When the (101) face of NiAu (P4/nmm) (10.4 Å slab) is calculated with DFT-HSE06 (remark: doubtful: it includes the strain energy of another functional's geometry), the surface energy is 0.9 J/m^2. When the (11-20) face of ordered Sc0.5In0.5N (P3m1) (8.9 Å slab) is calculated with N12 (remark: doubtful: it includes the strain energy of another functional's geometry), the surface energy is 1.4 J/m^2. We ran DFT-HSE06 on the (110) face of YSc2Ir3 (P4/mmm) (6.8 Å slab) (remark: doubtful: it includes the strain energy of another functional's geometry) and found that its surface energy is 1.9 J/m^2. We ran PET-OMat-S (machine-learned potential) on the (10-11) face of TaNb6Co6 (R-3m) (12.6 Å slab) and found that its surface energy is 2.5 J/m^2. When the (010) surface of Hf2TiCrC4 (C2/m) (6.3 Å film) is calculated with DFT-HSE06 (remark: doubtful: it includes the strain energy of another functional's geometry), the surface energy is 3.4 J/m^2. When the (100) surface of V2AuS4 (Imm2) (6.3 Å film) is calculated with PET-OMAD-S (machine-learned potential), the surface energy is 1.2 J/m^2. We ran DFT (LDA) on the (110) face of NiAgAl2 (P4/mmm) (6.1 Å slab) (remark: doubtful: it includes the strain energy of another functional's geometry) and found that its surface energy is 1.5 J/m^2. When the (100) face of Na2PtS2 (Immm) (10.6 Å slab) is calculated with DFT (LDA) (remark: doubtful: it includes the strain energy of another functional's geometry), the surface energy is 1.3 J/m^2.